Computed values

## V3Rh2Pt3 [No. 6]
r²SCAN results
near-Fermi-level density of states (DOS, window half-width ≈ 0.4 eV): 0.952 states/eV per atom

## BaZnGa2Al [No. 119], neutral argon in an interstitial position, 25 atoms per supercell, pure elements as reference
HSE06 results
remark: doubtful: it includes the strain energy of another functional's geometry
defect formation enthalpy ΔHf: 5.2 eV

## La5Zn2Sn [No. 140]
WC results
near-Fermi-level density of states (DOS, window half-width ≈ 0.4 eV): 1.256 states/eV per atom

## TaCu2(11-20) surface [No. 191], 4.2 Å thick film
r2SCAN+SOC results
specific surface energy: 2.2 J/m^2

## RbScS2(11-20) surface [No. 166], 11.4 Å thick film
r²SCAN results
ionization potential (IP): 4.5 eV

## TiVFeCo [No. 216]
SevenNet-0 (machine-learned potential) results
polycrystalline shear modulus in the Voigt-Reuss-Hill approximation: 29.45 GPa
Young's modulus (Voigt–Reuss–Hill average): 83.60 GPa
c11: 203.8 GPa
c12: 156.7 GPa
c44: 34.20 GPa
Poisson's ratio from the Hill-averaged bulk and shear moduli: 0.419

## TiMo8(100) surface [No. 12], 6.0 Å thick film
HSE06 results
calculated electronic band gap: 0.0 eV

## Cu5SnAs [No. 123], neutral vacant arsenic site, 28 atoms per supercell, pure elements as reference
HSE06 results
remark: doubtful: it includes the strain energy of another functional's geometry
defect formation enthalpy ΔHf: 1.4 eV